Simulation summary

HSE06 ΔSCF on r2SCAN geometries predicts that an O atom (of a hydroxyl; neighbours Ga at 2.00 Å (which has 5 O), In at 2.23 Å (6 O), Ga at 2.26 Å (6 O); H at 0.981 Å; 0.98 Å from the defect) at interstitial H (charge +1; as a hydroxyl; nearest metals Ga at 2.4 Å, Ga at 2.6 Å, Ga at 2.7 Å, In at 2.8 Å and In at 2.9 Å) in amorphous oxide of In and Ga in the atomic ratio 1:5 (remark: a learned potential made the glass; without the cell's charged background, about 0.2 eV higher per unit of positive charge) has an O 1s core-level shift (CLS) from the mean O binding energy in the pristine film of 1.16 eV. PBEsol ΔSCF on HSE06 geometries predicts that an O atom (bonded to 1 Si at 1.80 Å and 2 Hf at 2.03 to 2.12 Å; 3.4 Å from the defect's centre; at the interface) at an O vacancy (charge -2; 3.4 Å into the monoclinic HfO2 from the interface) in a stack of monoclinic HfO2(001) on amorphous SiO2 (remark: atoms' shifts narrowly missed their lab check; one small model of the interface) has an O 1s XPS peak shift on the binding-energy scale, measured from the mean position inside the defect-free monoclinic-phase HfO₂ of -0.63 eV, a frozen-orbital (initial-state) contribution to the O 1s BE shift relative to the mean line of the defect-free monoclinic HfO₂ interior of -0.80 eV and a final-state contribution to the O 1s core-level shift relative to the average line inside defect-free monoclinic HfO₂ of 0.17 eV. HSE06 ΔSCF on r2SCAN+rVV10 geometries predicts that an O atom (in C2H3O2; bonded to C, and to Zn of the surface; one of 2 alike) of the adsorbed product of the step OH* + AcOH → OAc* + H2O on hydroxylated w-ZnO(0001) with a bridging OH coverage of 5.6 nm⁻² (at a coverage of 0.92/nm²) (remark: not checked against measurements; the slab has an unscreened polarization field; the product may have lower forms) has an O 1s core-electron binding energy shift (ΔCEBE) relative to O bound to C in an isolated AcOH molecule of -3.16 eV. HSE06 ΔSCF gives an O atom (bonded to 2 Si at 1.63 to 1.64 Å with an angle of 140°; 4.7 Å from the defect's centre; 5.3 Å into the amorphous SiO2 from the interface) at an O vacancy (charge 0; 4.3 Å into the amorphous SiO2 from the interface) in a stack of SiO₂/GaN(11̄00) interface (remark: atoms' shifts narrowly missed their lab check; one small model of the interface) an O 1s BE shift vs. the same atom without the defect of -0.06 eV. LAK ΔSCF on r2SCAN geometries gives an O atom (neighbours Ga at 1.90 Å (which has 4 O), Zn at 1.97 Å (4 O), Zn at 2.03 Å (3 O), In at 2.17 Å (5 O); 2.61 Å from the defect) at an O vacancy (charge 0; the missing O was bonded to 1 Ga and 3 Zn; nearest metals Ga at 1.6 Å, Zn at 1.7 Å, Zn at 1.8 Å, Zn at 2.7 Å and Zn at 3.0 Å) in non-crystalline In–Ga–Zn oxide with [In]:[Ga]:[Zn] = 1:3:6 (remark: not checked against measurements; a learned potential made the glass) an O 1s core-level shift (CLS) from the mean O binding energy in the pristine film of 0.80 eV. PBEsol ΔSCF on r2SCAN geometries gives S on O's site next to Y on Hf's site in monoclinic HfO2 (space group P21/c) (charge +1, on the O site with 3 Hf at 2.04 to 2.14 Å, atom: O with 1 S at 1.71 Å, 2 Hf at 2.12 to 2.52 Å and 1 Y at 2.23 Å, 1.7 Å from the defect) (remark: such values missed their lab check) an O 1s XPS chemical shift vs. the equivalent site in the defect-free crystal of 1.92 eV and an O 1s BE shift referenced to the mean over O sites in the pristine host of 1.69 eV. r2SCAN ΔSCF gives the niobium–carbon complex (Nb_Zr–C_O) in monoclinic zirconia (charge +3, on the O site with 3 Zr at 2.05 to 2.16 Å, atom: O with 1 C at 1.49 Å, 1 Nb at 2.13 Å and 2 Zr at 2.36 to 2.51 Å, 1.5 Å from the defect) (remark: such values missed their lab check) an O 1s XPS chemical shift vs. the equivalent site in the defect-free crystal of 2.21 eV, an O 1s BE shift referenced to the mean over O sites in the pristine host of 1.99 eV, an initial-state O 1s binding-energy shift with respect to the corresponding site in the pristine crystal of 2.25 eV and a final-state relaxation contribution to the O 1s BE shift from the perfect-lattice value at the same site of -0.04 eV. r2SCAN ΔSCF gives an O atom (neighbours Ga at 1.82 Å (which has 4 O), Zn at 2.04 Å (4 O), In at 2.20 Å (6 O), In at 2.64 Å (5 O); 2.39 Å from the defect) at interstitial H (charge -1; as H on metal; nearest metals Zn at 1.9 Å, In at 1.9 Å, In at 2.1 Å, In at 3.1 Å and In at 3.2 Å) in non-crystalline In–Ga–Zn oxide with [In]:[Ga]:[Zn] = 3:1:1 (remark: not checked against measurements; a learned potential made the glass; usually not the lowest form at this charge; includes a lasting rearrangement of the glass; without the cell's charged background, about 0.2 eV higher per unit of positive charge) an O 1s core-level shift (CLS) from the mean O binding energy in the pristine film of -0.44 eV. PBEsol ΔSCF on HSE06 geometries predicts that an O atom (bonded to 4 Hf at 2.09 to 2.49 Å; 4.8 Å into the amorphous HfO2 from the SiO2/HfO2 interface nearest the channel's lower face) in a stack of HfO2/SiO2 on Si0.5Ge0.5(001) strained to Si (remark: atoms' shifts narrowly missed their lab check; one small model of the interface; the alloy is an ordered stand-in; a final state kept from drawing electrons into an empty level; includes this model's interface dipole) has an O 1s photoelectron peak shift in binding energy, zeroed at the mean line within the amorphous SiO₂ film on the channel's upper side of -0.87 eV, an initial-state term of the O 1s XPS chemical shift, measured from the mean peak position within the amorphous SiO₂ layer on the upper channel surface of 0.57 eV and a screening term in ΔEB(O 1s), with zero at the interior mean of the a-SiO₂ film on the top surface of the channel of -1.44 eV. LAK ΔSCF on r2SCAN geometries predicts that an O atom (of a hydroxyl; neighbours Zn at 2.00 Å (which has 4 O), Zn at 2.06 Å (4 O), Zn at 2.11 Å (4 O); H at 0.987 Å; 0.99 Å from the defect) at interstitial H (charge +1; as a hydroxyl; nearest metals Zn at 2.4 Å, Zn at 2.4 Å, Zn at 2.7 Å, In at 2.8 Å and Ga at 2.9 Å) in low-density amorphous structure of InGaZnO₄ at 5.24 grams per cubic centimetre (remark: a learned potential made the glass; includes a lasting rearrangement of the glass; without the cell's charged background, about 0.2 eV higher per unit of positive charge) has an O 1s core-level shift (CLS) from the mean O binding energy in the pristine film of 1.00 eV. HSE06 ΔSCF on r2SCAN geometries predicts that an O atom (neighbours Ga at 1.84 Å (which has 4 O), Ga at 1.91 Å (5 O), Ga at 1.98 Å (5 O)) in amorphous oxide of Ga and Zn in the atomic ratio 5:1 (non-defective cell, melt-quench realization 5) (remark: not checked against measurements; a learned potential made the glass) has an O 1s core-level shift (CLS) from the mean O binding energy in the pristine film of -0.18 eV. HSE06 ΔSCF on r2SCAN geometries gives a hydroxyl's O at interstitial H (charge +1) in amorphous oxide of In and Zn in the atomic ratio 2:1 (remark: a learned potential made the glass; without the cell's charged background, about 0.2 eV higher per unit of positive charge; some sites aren't minima in HSE06; some sites include a lasting rearrangement of the glass) a ΔBE(O 1s) vs. the defect-free film's O mean, avg. of the 3 sites bonded to 1 In + 1 Zn of 1.37 eV and a ΔBE(O 1s) vs. the defect-free film's O mean, avg. of the 4 sites bonded to 1 In + 2 Zn of 1.70 eV. LAK ΔSCF on r2SCAN geometries gives an O atom (neighbours Ga at 1.83 Å (which has 4 O), In at 2.06 Å (5 O), In at 2.15 Å (5 O)) in amorphous oxide of In and Ga in the atomic ratio 1:2 (non-defective cell, melt-quench realization 5) (remark: not checked against measurements; a learned potential made the glass) an O 1s core-level shift (CLS) from the mean O binding energy in the pristine film of 0.22 eV. HSE06 ΔSCF on r2SCAN+rVV10 geometries predicts that an O atom (in CH3O; bonded to C, and to Ti of the surface) of the adsorbed product of the step MeOH → OMe* + H* (MeOH dissociates at a bond to H) on pristine (110) facet of rutile-type TiO₂ (at a coverage of 0.87/nm²) (remark: not checked against measurements; the product may have lower forms) has a ΔBE(O 1s) vs. O bonded to H and C in MeOH(g) of -2.07 eV. r2SCAN ΔSCF predicts that Sr on Hf's site next to interstitial H in HfZrO4 (space group Pc) (polar orthorhombic phase, Hf and Zr in alternate (001) planes, charge -1, atom: O with 1 Zr at 1.99 Å, 1 Hf at 2.02 Å and 1 Sr at 2.26 Å, 2.3 Å from the defect) (remark: such values missed their lab check) has an O 1s XPS chemical shift vs. the equivalent site in the defect-free crystal of -0.64 eV, an O 1s BE shift referenced to the mean over O sites in the pristine host of -0.86 eV, an initial-state O 1s binding-energy shift with respect to the corresponding site in the pristine crystal of -0.69 eV and a final-state relaxation contribution to the O 1s BE shift from the perfect-lattice value at the same site of 0.05 eV. LAK ΔSCF on r2SCAN geometries gives an O atom (of a hydroxyl; neighbours In at 2.16 Å (which has 6 O), In at 2.28 Å (5 O), In at 2.40 Å (6 O); H at 1.028 Å; 1.03 Å from the defect) at interstitial H (charge -1; as a hydroxyl; nearest metals In at 2.3 Å, In at 2.7 Å, In at 2.7 Å, In at 2.8 Å and In at 3.1 Å) in amorphous In2O3 (remark: a learned potential made the glass; it may ionize in a larger cell; metals trap two of the electrons, and in HSE06 such forms are almost never as stable as charge +1; includes a lasting rearrangement of the glass; without the cell's charged background, about 0.2 eV higher per unit of positive charge) an O 1s core-level shift (CLS) from the mean O binding energy in the pristine film of 0.56 eV. HSE06 ΔSCF predicts that an O atom (bonded to 2 Si at 1.61 to 1.62 Å with an angle of 124°; 3.4 Å from the defect's centre; 5.8 Å into the amorphous SiO2 from the interface) at an O vacancy (charge 0; 2.5 Å into the amorphous SiO2 from the interface) in a stack of SiO₂-covered Si(111) (remark: atoms' shifts narrowly missed their lab check; one small model of the interface) has a ΔEB(O 1s) referenced to the average line position inside the a-SiO₂ layer without the defect of -0.20 eV. HSE06 ΔSCF on r2SCAN geometries gives an O atom (neighbours Zn at 1.94 Å (which has 4 O), Zn at 1.97 Å (4 O), Zn at 1.98 Å (4 O), Zn at 2.05 Å (3 O); 2.85 Å from the defect) at an O vacancy (charge 0; the missing O was bonded to 4 Zn; nearest metals Zn at 1.3 Å, Zn at 1.7 Å, Zn at 1.8 Å, Zn at 2.9 Å and Zn at 3.5 Å) in amorphous oxide of Ga and Zn in the atomic ratio 1:5 (remark: not checked against measurements; a learned potential made the glass) an O 1s core-level shift (CLS) from the mean O binding energy in the pristine film of -0.48 eV. HSE06 ΔSCF gives an O atom (bonded to 1 H at 0.97 Å, 1 Zn at 2.04 Å and 2 In at 2.27 to 2.36 Å; bonded to the added H; 7.0 Å into the amorphous InGaZnO4 from the interface) at an O vacancy with added 2 H (charge +4; 6.3 Å into the amorphous InGaZnO4 from the interface) in a stack of bilayer of a-Al₂O₃ on top of a-InGaZnO₄ (remark: atoms' shifts narrowly missed their lab check; one small model of the interface; includes a wider rearrangement of the stack; an unsure alignment; the passivant doesn't stay bonded at the defect) a ΔEB(O 1s) referenced to the average line position inside the a-InGaZnO₄ layer without the defect of 2.13 eV. RPBE ΔSCF on r2SCAN+rVV10 geometries predicts that an O atom (in ClMoO2; bonded to Mo, and to 2 Mo of the surface) of the adsorbed product of the step MoO2Cl2 → MoO2Cl* + Cl* on Mo(110), with half a layer of O in threefold hollows (2×1) (coverage 0.89 per nm²) (remark: not checked against measurements; the product may have lower forms) has an O 1s BE shift (after adding the work function of the surface without adsorbates, reference: O attached to Mo in MoO₂Cl₂ vapor) of -2.86 eV. HSE06 ΔSCF on r2SCAN+rVV10 geometries predicts that an O atom (in CrHO3; bonded to Cr; one of 2 alike) of the adsorbed product of the step O-CrO2Cl* + H2O → O-CrO2(OH)* + HCl (earlier: CrO2Cl2 binds at O-H and loses Cl as HCl) on (101) surface of α-cristobalite SiO₂ with a single-silanol density of 4.9 nm⁻² (at a coverage of 0.61/nm²) (remark: not checked against measurements; the product may have lower forms; less sure, as electrons probably drifted into a level that the hole pulls down) has an O 1s core-electron binding energy shift (ΔCEBE) relative to O bound to Cr in an isolated CrO₂Cl₂ molecule of -1.46 eV. r2SCAN ΔSCF on r2SCAN+rVV10 geometries predicts that a surface O atom (bonded to 2 La, and to Zr of the adsorbate; 0.3 Å below the adsorbate-free surface's top heavy atom) beside the adsorbed product of the step O-H* + Zr(NMe2)4 → O-Zr(NMe2)3* + HNMe2 on hydroxylated (0001) slab of hexagonal La₂O₃ (OH coverage: 10.0 nm⁻²) (at a coverage of 0.83/nm²) (remark: its lab check passed, but had no case like this; one of several forms of this termination; the surface is metastable, as it has a lower form; the substrate's O line converged slowly; the product may have lower forms; a little less sure, as it converged slowly) has an O 1s CLS relative to the substrate component of 0.25 eV and a screening component of the substrate-referenced oxygen 1s binding-energy shift of 0.19 eV. LAK ΔSCF on r2SCAN geometries predicts that an O atom (neighbours Ga at 1.87 Å (which has 4 O), Ga at 1.93 Å (4 O), Zn at 1.97 Å (3 O), Ga at 2.19 Å (5 O); 3.08 Å from the defect) at interstitial H (charge -1; as H on metal; nearest metals Zn at 1.6 Å, Zn at 2.2 Å, Zn at 2.4 Å, Zn at 2.8 Å and Ga at 2.8 Å) in amorphous oxide of Ga and Zn in the atomic ratio 1:1 (remark: not checked against measurements; a learned potential made the glass; usually not the lowest form at this charge; includes a lasting rearrangement of the glass; without the cell's charged background, about 0.2 eV higher per unit of positive charge) has an O 1s core-level shift (CLS) from the mean O binding energy in the pristine film of 0.62 eV. PBEsol ΔSCF on r2SCAN geometries gives an O atom (bonded to 1 H at 0.99 Å, 1 Ti at 2.04 Å and 2 Hf at 2.25 to 2.51 Å; bonded to the added H; 2.2 Å into the monoclinic HfO2(010) from the electrode's outer plane) at interstitial H (2.1 Å into the monoclinic HfO2(010) from the electrode's outer plane) in a stack of monoclinic HfO₂(010) slab contacted on both sides by TiN(001), with a surplus of 7.5 O atoms nm⁻² (remark: atoms' shifts narrowly missed their lab check; one small model of the interface) an O 1s BE shift vs. the same atom without the defect of 1.46 eV, an initial-state O 1s binding energy shift relative to the same atom in the defect-free structure of 0.67 eV and a screening part of the defect-induced O 1s core-level shift (same atom, with vs. without the defect) of 0.79 eV. r2SCAN ΔSCF gives Ge on Ga's site next to In on Ga's site in beta-Ga2O3 (space group C2/m) (charge +1, on the Ga site with 4 O at 1.84 to 1.87 Å and the Ga site with 6 O at 1.94 to 2.07 Å, atom: O with 1 Ge at 1.76 Å, 1 Ga at 1.87 Å and 1 In at 2.13 Å, 1.8 Å from the defect) (remark: such values missed their lab check) an O 1s XPS chemical shift vs. the equivalent site in the defect-free crystal of 1.03 eV, an O 1s BE shift referenced to the mean over O sites in the pristine host of 1.15 eV, an initial-state O 1s binding-energy shift with respect to the corresponding site in the pristine crystal of 1.01 eV and a final-state relaxation contribution to the O 1s BE shift from the perfect-lattice value at the same site of 0.02 eV. r2SCAN ΔSCF predicts that an O atom (of a hydroxyl; neighbours Zn at 1.99 Å (which has 4 O), In at 2.35 Å (6 O), Zn at 2.42 Å (5 O); H at 0.968 Å; 0.97 Å from the defect) at interstitial H (charge -1; as a hydroxyl; nearest metals Zn at 2.4 Å, Zn at 2.7 Å, Zn at 2.7 Å, In at 2.8 Å and In at 2.9 Å) in amorphous oxide of In and Zn in the atomic ratio 1:3 (remark: a learned potential made the glass; it may ionize in a larger cell; metals trap two of the electrons, and in HSE06 such forms are almost never as stable as charge +1; includes a lasting rearrangement of the glass; without the cell's charged background, about 0.2 eV higher per unit of positive charge) has an O 1s core-level shift (CLS) from the mean O binding energy in the pristine film of 0.98 eV. r2SCAN ΔSCF predicts that a hafnium-on-yttrium substitution in cubic yttrium oxide (space group Ia3̄, no. 206) (charge -1, on the Y site with 6 O at 2.25 to 2.33 Å, atom: O with 3 Y at 2.19 to 2.27 Å and 1 Hf at 2.76 Å, 2.8 Å from the defect) (remark: such values missed their lab check) has an O 1s core-level binding energy shift from the defect-free crystal of -0.79 eV, an initial-state term of ΔEB(O 1s) (defective minus perfect crystal) of -0.61 eV and a core-hole screening component of the oxygen 1s XPS chemical shift vs. the defect-free crystal of -0.18 eV. r2SCAN ΔSCF on r2SCAN+rVV10 geometries gives an O atom (bonded to H and Si, and to Cu of the surface) of intact adsorbed SiMe3(OH) on Cu(111) (clean surface) (at a coverage of 1.14/nm²) (remark: not checked against measurements) a core-level O 1s binding-energy shift (relative to O bonded to H and Si in gaseous SiMe3(OH), after adding the adsorbate-free surface's work function) of -0.88 eV, an initial-state part of the O 1s shift (relative to O bonded to H and Si in gaseous SiMe3(OH), after adding the adsorbate-free surface's work function) of 1.93 eV and a final-state (screening) part of the O 1s shift (relative to O bonded to H and Si in gaseous SiMe3(OH), after adding the adsorbate-free surface's work function) of -2.81 eV. r2SCAN ΔSCF gives an O atom (bonded to 3 Al at 1.75 to 1.94 Å; 2.4 Å from the defect's centre; 3.0 Å into the amorphous Al2O3 from the electrode's outer plane) at an O vacancy (1.2 Å outside the electrode's outer plane) in a stack of a-Al₂O₃ between two Mo(110) contacts (6.2 extra O/nm²) (remark: atoms' shifts narrowly missed their lab check; one small model of the interface; the stack has a lower, rebuilt form) an O 1s BE shift vs. the same atom without the defect of -0.06 eV. PBEsol ΔSCF on HSE06+D3(BJ) geometries gives an O atom (bonded to 1 H at 0.96 Å and 1 Al at 1.76 Å with an angle of 111°; 2.9 Å from the defect's centre; 0.9 Å into the amorphous Al2O3 from the interface) at an O dangling bond (backed by one Al) (charge -1; 1.7 Å into the amorphous Al2O3 from the interface) in a stack of a-Al₂O₃ on monolayer WSe₂ (remark: atoms' shifts narrowly missed their lab check; one small model of the interface; includes a wider rearrangement of the stack; a bond of the stack has broken; the defect has rebonded away from its first site) a ΔEB(O 1s) referenced to the average line position inside the a-Al₂O₃ layer without the defect of -1.40 eV, an initial-state term of the O 1s XPS chemical shift, measured from the mean peak position within the amorphous Al₂O₃ layer of the model without the defect of -1.26 eV and an O 1s CLS, screening part (ref. mean line inside defect-free a-Al₂O₃) of -0.14 eV. HSE06 ΔSCF gives an O atom (bonded to 1 H at 0.98 Å, 1 Ga at 1.91 Å and 1 Zn at 2.04 Å; bonded to the added H; 1.6 Å into the amorphous InGa3Zn2O8 from the interface) at Sn on Ga's site with added H (charge 0; 1.1 Å into the amorphous InGa3Zn2O8 from the interface) in a stack of amorphous Al2O3 on amorphous InGa3Zn2O8 (remark: atoms' shifts narrowly missed their lab check; one small model of the interface) a ΔEB(O 1s) referenced to the average line position inside the a-InGa₃Zn₂O₈ layer without the defect of 0.46 eV. HSE06 ΔSCF on r2SCAN geometries gives the O atom (of those within 4 Å) whose 1s level changes most at an O vacancy holding one H (charge -1; with two electrons trapped on metals) in non-crystalline In–Ga–Zn oxide with [In]:[Ga]:[Zn] = 2:3:1 (remark: not checked against measurements; a learned potential made the glass; without the cell's charged background, about 0.2 eV higher per unit of positive charge; some sites may ionize in a larger cell; some sites aren't minima in HSE06; some sites include a lasting rearrangement of the glass; most sites are probably less stable than at charge +1) an O 1s BE shift vs. the defect-free film's O mean (average of 30 sites) of -0.32 eV, a minimum ΔEB(O 1s) over 30 sites, referenced to the mean for O in the defect-free film of -1.24 eV, an O 1s chemical shift with respect to the average O 1s binding energy in the defect-free film, highest of 30 sites of 0.87 eV, a ΔBE(O 1s) vs. the defect-free film's O mean, avg. of the 4 sites bonded to 2 In + 1 Ga of -0.35 eV, a ΔBE(O 1s) vs. the defect-free film's O mean, avg. of the 3 sites bonded to 2 In + 2 Ga of 0.32 eV and a ΔEB(O 1s) relative to the O average in the defect-free film (mean of the 6 sites coordinated to 2 In, 1 Ga and 1 Zn) of -0.33 eV.